{"formula": "a bilayer of PtSSe (S-Pt-Se from the bottom) on GaS in AbbA AbC stacking", "case": "sites lettered from the bottom, anions in capitals, strained to a common lattice", "xc": "rev-vdW-DF2", "remark": "not checked against measurements; sensitive to the choice of valence shells", "energy measured from the AbbA BcA stacking sequence [meV per unit cell]": 86.14, "distance from the top atomic plane of the lower layer to the bottom atomic plane of the upper layer [Å]": 3.677}
{"formula": "initially clean Cu(111) surface with O at a coverage of 13.7 × 10¹⁴ cm⁻²", "case": "recoil ejection of O from the surface, outermost O atom with 3 O-Cu bonds to the surface, recoil along the outward surface normal, 0.66 nm² cell, 0 K", "xc": "PBEsol on r²SCAN geometries", "remark": "the same calculation in r2SCAN missed its lab check on differences between elements' cohesive energies", "unrelaxed removal energy of neutral O (all atoms fixed) [eV]": 7.10}
{"formula": "α-cristobalite SiO2(101) surface with 4.9 OCH3 groups per nm²", "case": "etch step (*O)3Si(OCH3) + HF(g) + HF(g) → (*O)3SiF + CH3OH(g) + HF(g) (HF replacing OCH3, with a second HF as the proton's relay), cell area 1.63 nm²", "xc": "HSE06-D3(BJ)//r²SCAN+rVV10", "remark": "not checked against measurements", "E_coads (both molecules before reaction, negative when bound) [eV]": -0.94, "ΔE (separated reactants → separated products) [eV]": -0.25, "relative energy of the adsorbed product state (separated reactants = 0) [eV]": -1.32, "total desorption energy of the two gaseous products [eV]": 1.06}
{"formula": "elementary step HCOOH* → HCO* + OH* on the Ru(0001) surface precovered by cyclohexa-1,3-diene (1.3 per nm²)", "case": "1.59 nm² cell, chd: 1,3-cyclohexadiene", "xc": "harmonic transition-state theory on rev-vdW-DF2", "remark": "this method missed its lab check on clean surfaces' barriers; the search may have missed a lower arrangement of the layer; any barrier to entering the layer is left out", "log10 γ (reaction probability per gas-phase collision with the surface, no blocking by the layer, 300 °C)": -0.1}
{"formula": "amorphous phase of In-Ga-Zn-O with 3:2:1 cation stoichiometry", "case": "O atom (bonded to 1 In and 1 Ga; to 2 In and 1 Ga without the defect; 1.60 Å from the defect) at interstitial H (charge -1; as a hydroxyl; nearest metals Ga at 2.3 Å, Ga at 2.5 Å, In at 2.6 Å, In at 3.1 Å and In at 3.2 Å)", "xc": "r2SCAN meta-GGA", "remark": "such values missed their lab check; a learned potential made the glass; metals trap two of the electrons, and in HSE06 such forms are almost never as stable as charge +1; includes a lasting rearrangement of the glass", "¹⁷O NMR quadrupolar coupling parameter C_Q [MHz]": 4.42, "quadrupole asymmetry parameter η": 0.56}
{"formula": "monoclinic HfO2", "sg": "P21/c", "case": "S on O's site next to Ti on Hf's site, charge +2, on the O site with 3 Hf at 2.04 to 2.14 Å", "xc": "r2SCAN meta-GGA", "remark": "such values missed their lab check", "O 1s binding energy shift from the defect-free crystal in the initial-state approximation, for one atom 3.3 Å from the defect centre (lower value of 2 site types at this distance) [eV]": 0.63, "O 1s BE shift vs. defect-free bulk in the initial-state approximation (single atom 3.3 Å from the defect centre, higher-valued of 2 environments at this distance) [eV]": 0.76, "O 1s binding energy shift from the defect-free crystal in the initial-state approximation, for one atom 3.5 Å from the defect centre (lower value of 2 site types at this distance) [eV]": 0.20, "O 1s BE shift vs. defect-free bulk in the initial-state approximation (single atom 3.5 Å from the defect centre, higher-valued of 2 environments at this distance) [eV]": 0.26, "initial-state shift in O 1s core-electron binding energy (ΔCEBE) from its perfect-crystal value, for a single atom 3.6 Å from the defect center [eV]": 0.48, "initial-state shift in O 1s core-electron binding energy (ΔCEBE) from its perfect-crystal value, for a single atom 4.8 Å from the defect center [eV]": 0.67}
{"formula": "orthorhombic ordered Mg0.5Zn0.5O", "sg": "Pmc2_1", "case": "gold at an interstitial site, ordered alloy", "xc": "DD-RSH-CAM", "remark": "a lower state may be missing; a charge may not be stable; this method missed its lab check on levels", "zero-phonon transition energy for electron capture by the q = +2 defect [eV]": 4.46, "relaxation energy E_rel (electron capture, initial charge +2) [eV]": 1.48, "vertical emission energy for radiative electron capture by the +2 state [eV]": 2.98, "full width at half maximum of the emission band at 300 K for electron capture at charge +2 [eV]": 0.73}
{"formula": "bare Cu2O(111)", "case": "C atom (bonded to 3 H and Si; one of 3 alike) of intact adsorbed SiMe3(NMe2), coverage 0.81 per nm²", "xc": "HSE06 ΔSCF on r²SCAN+rVV10 geometries", "remark": "not checked against measurements; another termination may be more stable; the surface is metastable, as it has a lower form", "shift in carbon 1s binding energy from its value for C bonded to 3 H and one Si in N,N-dimethyltrimethylsilylamine vapour [eV]": -0.15}
{"formula": "cubic diamond (C)", "case": "substitutional molybdenum atom, charge 0, spin 1, about Td symmetry, nucleus: C with 3 C at 1.50 Å and 1 Mo at 1.86 Å, 1.86 Å from the atom with the most spin, mean of 4 alike", "xc": "HSE06 hybrid DFT", "smallest-magnitude principal value of the ¹³C hyperfine tensor [MHz]": -13.8, "¹³C hyperfine principal value A_2 (intermediate in magnitude) [MHz]": -14.1, "largest-magnitude principal value of the ¹³C hyperfine tensor [MHz]": -14.1, "core-polarization correction to the ¹³C Fermi-contact hyperfine coupling [MHz]": 2.78}
{"formula": "4H-SiC", "sg": "P6_3mc", "case": "defect pair of substitutional chlorine on the carbon site and substitutional arsenic on the silicon site, 4H polytype, charge +1, spin 1/2, on the hexagonal site of C and the hexagonal site of Si, about Cs symmetry, nucleus: Si with 4 C at 1.88 to 1.90 Å, 2.65 Å from the atom with the most spin, mean of 2 alike", "xc": "HSE06 hybrid DFT", "remark": "the isotropic part lacks core polarization", "²⁹Si isotropic hyperfine coupling constant [MHz]": -25.9, "anisotropic ²⁹Si hyperfine constant b (A∥ = a + 2b) [MHz]": -1.18}
{"formula": "a single Nb adatom on Ag(100)", "xc": "GGA-PBEsol", "remark": "the same calculation in r2SCAN+rVV10 missed its lab check on metal adatoms", "energy of adsorption from the free atom (negative for stable adsorption) [eV]": -3.475}
{"formula": "unsupported (001) nanosheet comprising 8 cationic layers of t-Hf0.5Zr0.5O2 (P42/nmc)", "case": "indexed with a = 3.6 Å, b = 3.6 Å, c = 5.2 Å, Hf and Zr on alternating planes, each surface with 2 × (2 F in place of one O) per 26 Å²", "xc": "r²SCAN+rVV10", "remark": "not checked against measurements; it may have no barrier to the lower form; only metastable", "avg. F bond length (F CN = 2, lower-E_vac side) [Å]": 2.10, "average Bader charge of F bonded to 2 cations at the surface with the lower vacuum level [e]": -0.74, "avg. O bond length (O CN = 2, lower-E_vac side) [Å]": 1.93, "average Bader charge of O bonded to 2 cations at the surface with the lower vacuum level [e]": -1.15}
{"formula": "amorphous In-Ga oxide (In:Ga = 3:1)", "case": "O atom (bonded to 1 In and 2 Ga; 3.83 Å from the defect) at interstitial H (charge -1; as a hydroxyl; nearest metals In at 2.5 Å, In at 2.6 Å, In at 2.8 Å, In at 3.0 Å and In at 3.3 Å)", "xc": "r2SCAN meta-GGA", "remark": "such values missed their lab check; a learned potential made the glass; it may ionize in a larger cell; metals trap two of the electrons, and in HSE06 such forms are almost never as stable as charge +1", "¹⁷O NMR quadrupolar coupling parameter C_Q [MHz]": 5.14, "quadrupole asymmetry parameter η": 0.54}
{"formula": "an antiparallel bilayer of GaSe-type InS on SnSe2 in AbC AccA stacking", "case": "sites lettered from the bottom, anions in capitals, strained to a common lattice", "xc": "DFT-LDA", "remark": "not checked against measurements", "distance from the top atomic plane of the lower layer to the bottom atomic plane of the upper layer [Å]": 2.875, "electrostatic potential difference (vacuum above minus vacuum below) [mV]": 25.8, "ω_shear (rigid layers) [cm⁻¹]": 15.4, "wavenumber of the rigid-layer breathing mode [cm⁻¹]": 28.6}
{"formula": "cubic BN (F-43m) with Sn on 6.25% of the B sites (5.3×10²¹ cm⁻³)", "case": "periodic array of neutral dopants, at the undoped r2SCAN lattice, no spin-orbit coupling", "xc": "LAK on r²SCAN geometries", "remark": "the same calculation in HSE06 missed its lab check", "calculated doping-induced change in the separation of the host-like conduction and valence band edges [eV]": -0.471}
{"formula": "NiSi2", "sg": "Fm-3m", "case": "In migration by the vacancy mechanism, on Si's site, paired with a vacancy of Si, rich limits set by the pure elements or spontaneous vacancies, ignoring other compounds", "xc": "r2SCAN meta-GGA", "remark": "this method missed its lab check; an upper bound; diffusion in real samples may be far faster", "activation energy for diffusion including vacancy formation in the nickel-rich limit [eV]": 1.20, "activation energy for diffusion including vacancy formation in the silicon-rich limit [eV]": 1.36}